the mean of r2SCAN and BEEF-vdW run on O₂ on the Ru(0001) surface strained by +2%, with 3/8 monolayer of preadsorbed oxygen placed beside the pair finished: Ea for O₂ dissociation = 0.00 eV, dissociative adsorption energy of O₂ = -3.93 eV, work function before O₂ adsorption = 5.63 eV